Computed values

Q: What does LAK on r²SCAN geometries give for an O atom (bonded to 2 In and 1 Zn; 3.69 Å from the defect) at an O vacancy (charge 0; the missing O was bonded to 2 In and 1 Ga; nearest metals In at 1.0 Å, In at 2.2 Å, Ga at 2.9 Å, Ga at 3.4 Å and Zn at 3.7 Å) in amorphous phase of InGaZnO4 (270 K/ps quench) (remark: such values missed their lab check; a learned potential made the glass; the structure isn't a minimum in HSE06)?
A: The ¹⁷O C_Q is 5.17 MHz.